4H-silicon carbide [P63mc, no. 186], Cu substituting for Si, 4H polytype, charge 0, spin 3/2, on the hexagonal site of Si, about C3v symmetry, nucleus: C with 3 Si at 1.86 Å and 1 Cu at 2.02 Å, 2.02 Å from the atom with the most spin / PBEsol on HSE06 geometries / ¹³C isotropic hyperfine parameter a_iso: 15.0 MHz / axial component b of the carbon-13 hyperfine tensor (A∥ = a + 2b): 8.71 MHz / spin-up minus spin-down electron count in the atom's Voronoi cell: 0.330 electrons
(101)-oriented α-cristobalite SiO2 with a single-silanol surface concentration of 4.9 × 10¹⁴ cm⁻², C atom (in a molecule with no bond to the surface; bonded to H, N and C; one of 2 alike) of intact adsorbed pyridine, coverage 0.61 per nm² / r²SCAN ΔSCF on r²SCAN+rVV10 geometries (remark: its lab check passed, but had no case like this) / C 1s core-level binding energy (CLBE, from the surface's pre-adsorption vacuum level, aligned to one measured peak): 291.45 eV
rearranged configuration of F-bearing a-Al2O3 after F-for-O substitution (5.4 O nm⁻², 2 F per O), removal of one surface atom as AlF3(g), 1.11 nm² cell / HSE06//r²SCAN+rVV10 (remark: not checked against measurements; a rebuilt layer, which a real surface needn't reach; an upper bound; one patch of a glass that a learned potential made) / minimum removal energy over the sites sampled, any ligands coming from the surface: 2.88 eV
gas-phase dissociative electron attachment e⁻ + SiH2Me2 → SiH2Me + CH3⁻ / ωB97M-V//ωB97X-D3(BJ) (remark: not checked against measurements) / thermochemical threshold Eth(0 K): 3.84 eV
cation-deficient wurtzite ZnO with 6.25% of cation sites vacant to compensate In on 12.5% of cation sites, stress-free, one quasi-random Zn39In6O48 cell / PBEsol (remark: not checked against measurements) / lattice constant a: 3.289 Å / lattice constant c: 5.157 Å
TiO2/ZrO2 superlattice (rutile phase, (001) stacking), 1 and 3 cation planes in turn, stress-free, space group Cmmm / r²SCAN+rVV10 (remark: not checked against measurements) / O weight at the valence band maximum (VBM): 1 / Ti character of the CBM: 0.75 / Zr character of the CBM: 0.19 / O character of the CBM: 0.06
Si-terminated C49-TiSi2(021) (unit cell with a < c < b) with an adsorbed layer of CH3CH(CH3)O, 1.36 nm² cell / optB88-vdW//rev-vdW-DF2 (remark: not checked against measurements; a forced packing, past saturation; may be far too high, as forms that rebuild the surface were set aside) / adlayer energy of formation normalized per adsorbate, 7.4 adsorbates per nm², reference gases CH4, H2O and H2: 1.78 eV
amorphous HfO2 with 6.7 OH/nm², reaction O-H* + Hf(MeCp)2Me(OMe) → O-Hf(MeCp)2Me* + MeOH (Hf(MeCp)2Me(OMe) = methoxo(methyl)bis(methylcyclopentadienyl)hafnium) at a full inhibitor layer of bis(dimethylamino)dimethylsilane (bound by SiMe2(NMe2)2 + H* → SiC4H12N* + C2H7N; 1.7 per nm²), less one molecule per cell,, 1.19 nm² cell, gas at 10 Pa / transition-state theory on optB88-vdW//r²SCAN+rVV10 (remark: not checked against measurements; a spectator ligand has slipped on or left its metal; one patch of a glass that a learned potential made; with estimated vibrations) / log10 of the net rate per site in s⁻¹ at 150 °C, ignoring competing reactions: -3.1 / log10 of the net rate per site in s⁻¹ at 250 °C, ignoring competing reactions: -0.7 / log10 of the net rate per site in s⁻¹ at 350 °C, ignoring competing reactions: -0.8
tetragonal (P42/nmc) Hf0.5Zr0.5O2 with B on 12.5% of the cation sites and compensating vacancies on 3.12% of the O sites, stress-free, one quasi-random Hf14Zr14B4O62 cell / r2SCAN (remark: the same calculation in r2SCAN+rVV10 missed its lab check; the tetragonal cell is distorted, and is tetragonal only on average; the cell is held, and may deform if free) / ⟨ε^S⟩, static relative permittivity: 31.3 / lowest eigenvalue of the clamped static dielectric tensor: 20.0 / intermediate principal static dielectric constant at constant strain: 28.3 / highest principal static k value at fixed strain: 45.7
bare (100) face of Si with tilted dimers in p(2×2) periodicity, one impact of a neutral 50 eV Ar atom, incident at 55° from the normal, on a line that passes 0.80 Å from Si at the top and 1.31 Å from Si 1.4 Å below the top, slab at 0 K, depths below the host's highest atom, negative above it / r²SCAN molecular dynamics (remark: one trajectory, not a mean) / distance from the impinging particle to its closest neighbor after 0.8 fs of simulation time: 3.75 Å / distance from the impinging particle to its closest neighbor after 5 fs of simulation time: 3.11 Å / distance from the impinging particle to its closest neighbor after 9.2 fs of simulation time: 2.50 Å / distance from the impinging particle to its closest neighbor after 13.5 fs of simulation time: 1.92 Å / distance from the impinging particle to its closest neighbor after 18 fs of simulation time: 1.49 Å / distance from the impinging particle to its closest neighbor after 19 fs of simulation time: 1.45 Å
gas-phase reaction BMe(NMe2)2 → BMe(NMe2) + NMe2 / a collision-limit estimate on CCSD(T)//PBE0-D3(BJ) (remark: not checked against measurements) / maximum possible log10 k∞ at 200 °C, k∞ in s⁻¹: -30.0 / maximum possible log10 k∞ at 300 °C, k∞ in s⁻¹: -21.2 / maximum possible log10 k∞ at 400 °C, k∞ in s⁻¹: -15.1
(0001) face of ruthenium with 25% of its hcp hollows filled by oxygen in a 2×2 superstructure, Cl atom (in Cl4Si2; bonded to Si, and to Ru of the surface; Cl-Si 2.21 Å, Cl-surface Ru 2.53 Å) of reacted Si2Cl6 (split into Cl4Si2 (on O and Ru) and 2 × Cl (on Ru)), coverage 0.99 per nm² / r²SCAN+rVV10 (remark: other products may be lower) / height relative to the topmost heavy atom of the surface before adsorption: 1.3 Å
TaInS2 [P63/mmc, no. 194], r2SCAN structure / PBEsol + Boltzmann transport with a constant relaxation time (remark: the same calculation in r2SCAN missed its lab check on Hall coefficients for a constant mean free path; without dispersion, so weakly bound layers or chains may lie too far apart; so anisotropic that a polycrystal's value can lie far from the mean) / ordinary Hall coefficient R0 at 295 K in a weak field parallel to a (negative for electron-like carriers): 1.63 ×10⁻¹⁰ m³/C / initial slope dρ_H/dB of the ordinary Hall resistivity at 295 K for B ∥ c (negative if electron-like): -3.03 ×10⁻¹⁰ m³/C / direction-averaged ordinary low-field Hall coefficient RH at 295 K (negative for electrons): 0.075 ×10⁻¹⁰ m³/C
gallium phosphide [F-43m, no. 216], (111) intrinsic stacking fault, with 10×10²⁰ free electrons per cm³ / PBEsol on r²SCAN geometries (remark: not checked against measurements) / fault energy per unit area: 24.9 mJ/m²
gas-phase ion-pair formation e⁻ + Zr(NCO)(OMe)3 → Zr(NCO)(OMe)2⁺ + OCH3⁻ + e⁻ / ωB97M-V//ωB97X-D3(BJ) (remark: not checked against measurements) / thermochemical threshold Eth(0 K): 9.79 eV
wurtzite GaN alloyed with Ca and Si at 8.33% and 8.33% of the cation sites, respectively, (0001) film at +2% biaxial strain, one quasi-random Ga40Ca4Si4N48 cell / r2SCAN (remark: not checked against measurements) / longitudinal acoustic velocity along c (open circuit): 7.64 km/s